HSE06+D3(BJ) run on YCdNS (R-3m) finished: electron band mass = 0.26 m0
r2SCAN meta-GGA run on Al5P2As2N (R3m, rhombohedral) finished: electron band mass = 0.20 m0
AM05 run on SrMg2As2O8 (R-3, rhombohedral) finished: electron band mass = 0.42 m0
AK13 run on Al2CS (P-4m2) finished: electron band mass = 0.31 m0
DFT (PBEsol) run on Sr2La2Ag2Se5S (C2/m) finished: electron band mass = 0.42 m0
HSE06 hybrid DFT run on InGa4As2P3 (R3m) finished: electron band mass = 0.10 m0
DFT-LDA run on Ga2Al3P4As (Imm2) (remark: doubtful) finished: electron band mass = 0.36 m0
r2SCAN meta-GGA run on SrSnSSe (Pmm2, orthorhombic) finished: electron band mass = 0.31 m0
WC run on ordered CaSe0.25Te0.75 (Cmmm, orthorhombic) (remark: doubtful) finished: electron band mass = 0.34 m0
r²SCAN+D3(BJ)-ATM run on ordered AlTe0.5S0.5 (C2/m, monoclinic) finished: electron band mass = 0.46 m0
r2SCAN meta-GGA run on ordered Mg0.25Cd0.25Zn0.5Te0.5Se0.5 (C2, monoclinic) finished: electron band mass = 0.14 m0
r²SCAN+D3(BJ) run on Zr3S3Se2Te (R3, rhombohedral) finished: electron band mass = 0.63 m0
HISS+SOC run on ordered SnMgS1.5Se0.5 (Pmm2, orthorhombic) finished: electron band mass = 0.45 m0
LAK run on Li2BaAsP (I4mm, tetragonal) finished: electron band mass = 0.42 m0
DFT-LDA run on CaCu2Te2 (P-3m1) (remark: doubtful) finished: electron band mass = 0.41 m0
DFT (PBEsol) run on Mg2LaTaO6 (C2/m, monoclinic) finished: electron band mass = 0.56 m0